DFT results

We ran harmonic transition-state theory on r2SCAN+rVV10//rev-vdW-DF2 on the elementary step CNH* + * → CN* + H* on tetragonal MoSi2(112) with Si termination (remark: the same calculation in rev-vdW-DF2 missed its lab check on barriers) and found that its log10 of the forward rate constant in s⁻¹ (200 °C) is 2.2, its log10 of the forward rate constant in s⁻¹ (300 °C) is 4.4, its log10 of the forward rate constant in s⁻¹ (400 °C) is 5.9 and its log10 of the backward rate constant in s⁻¹ (300 °C, per site at unit coverages) is -0.3.
We ran harmonic transition-state theory on optB88-vdW//rev-vdW-DF2 on the surface reaction CH3_ads → CH2_ads + H_ads on NiSi(111), Ni/Si termination (remark: the same calculation in rev-vdW-DF2 missed its lab check on barriers) and found that its log10 of the forward rate constant in s⁻¹ (200 °C) is -3.1, its log10 of the forward rate constant in s⁻¹ (300 °C) is -0.4, its log10 of the forward rate constant in s⁻¹ (400 °C) is 1.5 and its log10 of the backward rate constant in s⁻¹ (300 °C, per site at unit coverages) is 1.5.
When the dissociation step *Ti(NH3)I4 → *TiI4 + *NH3 on the (100) facet of TiN terminated by both N and Ti is calculated with harmonic transition-state theory on r2SCAN+rVV10//rev-vdW-DF2 (remark: the same calculation in rev-vdW-DF2 missed its lab check on barriers; no saddle, and the path may rise further), the log10 of the forward rate constant in s⁻¹ (200 °C) is -5.8, the log10 of the forward rate constant in s⁻¹ (300 °C) is -2.2 and the log10 of the forward rate constant in s⁻¹ (400 °C) is 0.4.
When the reaction tmm* → CH2C(CH)CH2* + H* on Ru(10-11) (tmm: trimethylenemethane) is calculated with harmonic transition-state theory on optB88-vdW//rev-vdW-DF2 (remark: the same calculation in rev-vdW-DF2 missed its lab check on barriers), the log10 of the forward rate constant in s⁻¹ (200 °C) is 8.5, the log10 of the forward rate constant in s⁻¹ (300 °C) is 9.3, the log10 of the forward rate constant in s⁻¹ (400 °C) is 9.9 and the log10 of the backward rate constant in s⁻¹ (300 °C, per site at unit coverages) is 7.9.
We ran harmonic transition-state theory on r2SCAN+rVV10//rev-vdW-DF2 on the splitting of surface-bound Ta(HBr)(NH2)Br3 into surface-bound Ta(NH2)Br3 and HBr on the nitrogen-terminated (10-11) face of the epsilon phase of TaN (remark: the same calculation in rev-vdW-DF2 missed its lab check on barriers; no saddle was found on the path) and found that its log10 of the forward rate constant in s⁻¹ (200 °C) is 12.8, its log10 of the forward rate constant in s⁻¹ (300 °C) is 13.1, its log10 of the forward rate constant in s⁻¹ (400 °C) is 13.1 and its log10 of the backward rate constant in s⁻¹ (300 °C, per site at unit coverages) is 3.6.
We ran harmonic transition-state theory on optB88-vdW//rev-vdW-DF2 on the reaction ScCpCl* → Sc(Cp)* + Cl* on Sc/Si-terminated ScSi(010) (axes c < a < b) (remark: the same calculation in rev-vdW-DF2 missed its lab check on barriers; the program warned about an electronic state) and found that its log10 of the forward rate constant in s⁻¹ (200 °C) is 3.9, its log10 of the forward rate constant in s⁻¹ (300 °C) is 5.5, its log10 of the forward rate constant in s⁻¹ (400 °C) is 6.6 and its log10 of the backward rate constant in s⁻¹ (300 °C, per site at unit coverages) is 12.0.
When N atom transfer from adsorbed CCN to the Si-terminated TaSi2(10-12) surface, leaving C2* is calculated with harmonic transition-state theory on optB88-vdW//rev-vdW-DF2 (remark: the same calculation in rev-vdW-DF2 missed its lab check on barriers; the surface itself rearranges), the log10 of the forward rate constant in s⁻¹ (200 °C) is 0.9, the log10 of the forward rate constant in s⁻¹ (300 °C) is 3.0, the log10 of the forward rate constant in s⁻¹ (400 °C) is 4.5 and the log10 of the backward rate constant in s⁻¹ (300 °C, per site at unit coverages) is -0.5.
When SiH3SiH* dissociation into SiH3* + SiH* on the silicon-terminated (210) surface of TiSi (b < c < a setting) is calculated with harmonic transition-state theory on r2SCAN+rVV10//rev-vdW-DF2 (remark: the same calculation in rev-vdW-DF2 missed its lab check on barriers), the log10 of the forward rate constant in s⁻¹ (200 °C) is 8.0, the log10 of the forward rate constant in s⁻¹ (300 °C) is 8.9, the log10 of the forward rate constant in s⁻¹ (400 °C) is 9.4 and the log10 of the backward rate constant in s⁻¹ (300 °C, per site at unit coverages) is 10.5.
When the reaction Ir(C2H4)2(acac)* + H* → Ir(C2H4)2* + Hacac* on Ir(111) (Hacac: acetylacetone (enol), acac: acetylacetonate) is calculated with harmonic transition-state theory on RPBE//rev-vdW-DF2 (remark: only an estimate, as no saddle converged), the log10 of the forward rate constant in s⁻¹ (200 °C, per site at unit coverages) is 13.0, the log10 of the forward rate constant in s⁻¹ (300 °C, per site at unit coverages) is 13.1, the log10 of the forward rate constant in s⁻¹ (400 °C, per site at unit coverages) is 13.1 and the log10 of the backward rate constant in s⁻¹ (300 °C, per site at unit coverages) is 7.3.
When the decomposition Si2Cl6* → SiCl2SiCl3* + Cl* over Si-terminated PtSi(011), indexed with b < a < c is calculated with harmonic transition-state theory on RPBE//rev-vdW-DF2 (remark: the reactant is unbound in this method, so this means little), the log10 of the forward rate constant in s⁻¹ (200 °C) is 3.4, the log10 of the forward rate constant in s⁻¹ (300 °C) is 4.9 and the log10 of the forward rate constant in s⁻¹ (400 °C) is 6.0.
We ran harmonic transition-state theory on r2SCAN+rVV10//rev-vdW-DF2 on the reaction CH2OH* → HCHO* + H* on Al/Sc-terminated Al3Sc(111) (remark: the same calculation in rev-vdW-DF2 missed its lab check on barriers) and found that its log10 of the forward rate constant in s⁻¹ (200 °C) is 7.3, its log10 of the forward rate constant in s⁻¹ (300 °C) is 8.2, its log10 of the forward rate constant in s⁻¹ (400 °C) is 8.8 and its log10 of the backward rate constant in s⁻¹ (300 °C, per site at unit coverages) is -2.9.
We ran harmonic transition-state theory on r2SCAN+rVV10//rev-vdW-DF2 on CCCC(a) → CCC(a) + C(a) on the rhodium (211) surface (remark: the same calculation in rev-vdW-DF2 missed its lab check on barriers; the slab's lower magnetic state isn't used) and found that its log10 of the forward rate constant in s⁻¹ (200 °C) is 1.4, its log10 of the forward rate constant in s⁻¹ (300 °C) is 3.5, its log10 of the forward rate constant in s⁻¹ (400 °C) is 5.0 and its log10 of the backward rate constant in s⁻¹ (300 °C, per site at unit coverages) is -0.7.
We ran harmonic transition-state theory on rev-vdW-DF2 on the reaction EtCpH* → (EtCp)* + H* on Al/Ni-terminated NiAl(110) (EtCpH: 1-ethylcyclopentadiene) (remark: this method missed its lab check on barriers) and found that its log10 of the forward rate constant in s⁻¹ (200 °C) is 9.7, its log10 of the forward rate constant in s⁻¹ (300 °C) is 10.4, its log10 of the forward rate constant in s⁻¹ (400 °C) is 10.8, its log10 of the backward rate constant in s⁻¹ (300 °C, per site at unit coverages) is 7.7 and its log10 of the reaction probability per collision from the gas (300 °C) is -1.0.
We ran harmonic transition-state theory on RPBE//rev-vdW-DF2 on Mo(NH3)(OH)* rearrangement to Mo(H2O)(NH2)* over Mo/N-terminated β-Mo2N(001) (remark: only an estimate, as no saddle converged; further bonds break past the saddle) and found that its log10 of the forward rate constant in s⁻¹ (200 °C) is 2.8, its log10 of the forward rate constant in s⁻¹ (300 °C) is 4.7, its log10 of the forward rate constant in s⁻¹ (400 °C) is 6.0 and its log10 of the backward rate constant in s⁻¹ (300 °C) is 7.7.
When the reaction CH4* → CH3* + H* on Al-terminated RuAl(100) precovered with 5.6 CH3 per nm² (1.07 nm² cell) is calculated with harmonic transition-state theory on optB88-vdW//rev-vdW-DF2 (remark: the same calculation in rev-vdW-DF2 missed its lab check on clean surfaces' barriers), the log10 of the forward rate constant in s⁻¹ (200 °C) is -4.5, the log10 of the forward rate constant in s⁻¹ (300 °C) is -1.9, the log10 of the forward rate constant in s⁻¹ (400 °C) is 0.0 and the log10 of the reaction probability per collision from the gas (300 °C, if the layer doesn't block it) is -13.5.
When the reaction chain-C6* → CCCC* + C2* on Al/Ir-terminated IrAl(110) (chain-C6: a chain of bare carbon atoms) is calculated with harmonic transition-state theory on rev-vdW-DF2 (remark: this method missed its lab check on barriers), the log10 of the forward rate constant in s⁻¹ (200 °C) is -0.6, the log10 of the forward rate constant in s⁻¹ (300 °C) is 1.7, the log10 of the forward rate constant in s⁻¹ (400 °C) is 3.3 and the log10 of the backward rate constant in s⁻¹ (300 °C, per site at unit coverages) is 0.2.
When the reaction of adsorbed SiCl with adsorbed H to give adsorbed HCl and adsorbed Si on the Si-terminated (10-12) surface of NbSi2 is calculated with harmonic transition-state theory on rev-vdW-DF2 (remark: this method missed its lab check on barriers), the log10 of the forward rate constant in s⁻¹ (200 °C, per site at unit coverages) is -6.4, the log10 of the forward rate constant in s⁻¹ (300 °C, per site at unit coverages) is -2.9, the log10 of the forward rate constant in s⁻¹ (400 °C, per site at unit coverages) is -0.5 and the log10 of the backward rate constant in s⁻¹ (300 °C, per site at unit coverages) is 9.4.
When the reaction CH2C* → CH2* + C* on Cu(111) is calculated with harmonic transition-state theory on RPBE//rev-vdW-DF2, the log10 of the forward rate constant in s⁻¹ (200 °C) is -16.4, the log10 of the forward rate constant in s⁻¹ (300 °C) is -11.4, the log10 of the forward rate constant in s⁻¹ (400 °C) is -7.9 and the log10 of the backward rate constant in s⁻¹ (300 °C, per site at unit coverages) is 10.5.
We ran harmonic transition-state theory on optB88-vdW//rev-vdW-DF2 on I atom transfer from adsorbed SiIN(CH3)2 to the Si-terminated C54-TiSi2(111) surface, leaving SiN(CH3)2* (remark: the same calculation in rev-vdW-DF2 missed its lab check on barriers) and found that its log10 of the forward rate constant in s⁻¹ (200 °C) is 9.6, its log10 of the forward rate constant in s⁻¹ (300 °C) is 10.4, its log10 of the forward rate constant in s⁻¹ (400 °C) is 10.9 and its log10 of the backward rate constant in s⁻¹ (300 °C, per site at unit coverages) is 10.5.
We ran harmonic transition-state theory on optB88-vdW//rev-vdW-DF2 on the reaction Ni(EtCp)2* → Ni(cyclo[C(CHCH3)CHCHCHCH])(EtCp)* + H* on Ni-terminated δ-Ni2Si(100) (axes b < a < c) precovered with 22.9 Ni per nm² (1.57 nm² cell) (remark: the same calculation in rev-vdW-DF2 missed its lab check on clean surfaces' barriers; may be too fast, as any rise to the separated fragments isn't counted) and found that its log10 of the forward rate constant in s⁻¹ (200 °C) is 10.8, its log10 of the forward rate constant in s⁻¹ (300 °C) is 11.2, its log10 of the forward rate constant in s⁻¹ (400 °C) is 11.4 and its log10 of the reaction probability per collision from the gas (300 °C) is 0.0.
When *HCOOH → *CHOH + *O on Mo(110) predosed with fluorine to 7.1 atoms nm⁻² (slab cell with a surface area of 1.12 nm²) is calculated with harmonic transition-state theory on r2SCAN+rVV10//rev-vdW-DF2 (remark: the same calculation in rev-vdW-DF2 missed its lab check on clean surfaces' barriers; the layer rearranges into a higher form than its reference, and a lower one may exist; the barrier may be too high, as the path starts above the reactants' lowest state), the log10 of the forward rate constant in s⁻¹ (200 °C) is 6.4, the log10 of the forward rate constant in s⁻¹ (300 °C) is 7.6, the log10 of the forward rate constant in s⁻¹ (400 °C) is 8.5 and the log10 of the backward rate constant in s⁻¹ (300 °C, per site at unit coverages) is 0.1.
When SiH3OH* dissociation to SiH2OH* + H* over the Ru/Si-terminated CsCl-type RuSi(110) slab is calculated with harmonic transition-state theory on r2SCAN+rVV10//rev-vdW-DF2 (remark: the same calculation in rev-vdW-DF2 missed its lab check on barriers; it probably has a faster way to split), the log10 of the forward rate constant in s⁻¹ (200 °C) is 9.2, the log10 of the forward rate constant in s⁻¹ (300 °C) is 9.9, the log10 of the forward rate constant in s⁻¹ (400 °C) is 10.5, the log10 of the backward rate constant in s⁻¹ (300 °C, per site at unit coverages) is 10.1 and the log10 of the reaction probability per collision from the gas (300 °C) is 0.0.
When the reaction COOH* → COH* + O* on W(110) is calculated with harmonic transition-state theory on RPBE//rev-vdW-DF2, the log10 of the forward rate constant in s⁻¹ (200 °C) is 10.7, the log10 of the forward rate constant in s⁻¹ (300 °C) is 11.2, the log10 of the forward rate constant in s⁻¹ (400 °C) is 11.5 and the log10 of the backward rate constant in s⁻¹ (300 °C, per site at unit coverages) is -3.8.
When the reaction C2H2* → 2 CH* on Al-terminated θ-CuAl2(001) is calculated with harmonic transition-state theory on r2SCAN+rVV10//rev-vdW-DF2 (remark: the same calculation in rev-vdW-DF2 missed its lab check on barriers; the surface itself rearranges), the log10 of the forward rate constant in s⁻¹ (200 °C) is -0.2, the log10 of the forward rate constant in s⁻¹ (300 °C) is 2.1, the log10 of the forward rate constant in s⁻¹ (400 °C) is 3.7, the log10 of the backward rate constant in s⁻¹ (300 °C, per site at unit coverages) is -5.4 and the log10 of the reaction probability per collision from the gas (300 °C) is 0.0.
We ran harmonic transition-state theory on RPBE//rev-vdW-DF2 on the reaction SiI3OH* → SiI2OH* + I* on Si-terminated Mo3Si(110) (remark: the barrier may be too low, as DFT didn't follow the whole path) and found that its log10 of the forward rate constant in s⁻¹ (200 °C) is 9.0, its log10 of the forward rate constant in s⁻¹ (300 °C) is 9.7, its log10 of the forward rate constant in s⁻¹ (400 °C) is 10.1, its log10 of the backward rate constant in s⁻¹ (300 °C, per site at unit coverages) is 3.4 and its log10 of the reaction probability per collision from the gas (300 °C) is -2.4.
We ran harmonic transition-state theory on optB88-vdW//rev-vdW-DF2 on the elementary step SiBrI2* + * → SiBrI* + I* on tetragonal WSi2(112) with Si termination (remark: the same calculation in rev-vdW-DF2 missed its lab check on barriers) and found that its log10 of the forward rate constant in s⁻¹ (200 °C) is 12.1, its log10 of the forward rate constant in s⁻¹ (300 °C) is 12.1, its log10 of the forward rate constant in s⁻¹ (400 °C) is 12.1 and its log10 of the backward rate constant in s⁻¹ (300 °C, per site at unit coverages) is 7.2.
We ran harmonic transition-state theory on rev-vdW-DF2 on the reaction CH3CHCH* → CH3CCH* + H* on Si-terminated NiSi2(111) (remark: this method missed its lab check on barriers) and found that its log10 of the forward rate constant in s⁻¹ (200 °C) is -0.7, its log10 of the forward rate constant in s⁻¹ (300 °C) is 1.5, its log10 of the forward rate constant in s⁻¹ (400 °C) is 3.0 and its log10 of the backward rate constant in s⁻¹ (300 °C, per site at unit coverages) is 5.3.
We ran harmonic transition-state theory on r2SCAN+rVV10//rev-vdW-DF2 on the reaction Pt(CH2)* → Pt* + CH2* on Pt(111) (remark: the same calculation in rev-vdW-DF2 missed its lab check on barriers) and found that its log10 of the forward rate constant in s⁻¹ (200 °C) is 4.6, its log10 of the forward rate constant in s⁻¹ (300 °C) is 6.1, its log10 of the forward rate constant in s⁻¹ (400 °C) is 7.1 and its log10 of the backward rate constant in s⁻¹ (300 °C, per site at unit coverages) is 8.5.
We ran harmonic transition-state theory on RPBE//rev-vdW-DF2 on the reaction CH3CHC* → CH2CHC* + H* on Al-terminated Al3Ta(110) and found that its log10 of the forward rate constant in s⁻¹ (200 °C) is -1.0, its log10 of the forward rate constant in s⁻¹ (300 °C) is 1.4, its log10 of the forward rate constant in s⁻¹ (400 °C) is 3.2 and its log10 of the backward rate constant in s⁻¹ (300 °C, per site at unit coverages) is 7.9.
When the reaction Si3H8* + Cl* → SiH3SiH2SiH2* + HCl* on Si-terminated ZrSi2(021) (axes c < a < b) is calculated with harmonic transition-state theory on rev-vdW-DF2 (remark: this method missed its lab check on barriers; a pose with a barely broken bond is lower; a lower minimum lies just before the saddle; probably too high; only an estimate, as no saddle converged; further bonds break past the saddle), the log10 of the forward rate constant in s⁻¹ (200 °C, per site at unit coverages) is 5.8, the log10 of the forward rate constant in s⁻¹ (300 °C, per site at unit coverages) is 7.3 and the log10 of the forward rate constant in s⁻¹ (400 °C, per site at unit coverages) is 8.3.
When the reaction IrH(PF3)4* → IrH(PF3)3* + PF3* on Si-terminated IrSi(011) (axes b < a < c) is calculated with harmonic transition-state theory on rev-vdW-DF2 (remark: this method missed its lab check on barriers; no saddle, as the path falls straight to the products), the log10 of the forward rate constant in s⁻¹ (200 °C) is 9.5, the log10 of the forward rate constant in s⁻¹ (300 °C) is 10.1, the log10 of the forward rate constant in s⁻¹ (400 °C) is 10.5, the log10 of the backward rate constant in s⁻¹ (300 °C, per site at unit coverages) is -7.6 and the log10 of the reaction probability per collision from the gas (300 °C) is -1.2.
When the surface reaction Al(CH3)3* + RhCl(PF3)2* ⟶ Al(CH3)3Cl* + Rh(PF3)2* on the Al/Rh-terminated RhAl(110) slab is calculated with harmonic transition-state theory on RPBE//rev-vdW-DF2 (remark: only an estimate, as no saddle converged), the log10 of the forward rate constant in s⁻¹ (200 °C, per site at unit coverages) is 6.4, the log10 of the forward rate constant in s⁻¹ (300 °C, per site at unit coverages) is 7.2 and the log10 of the forward rate constant in s⁻¹ (400 °C, per site at unit coverages) is 7.8.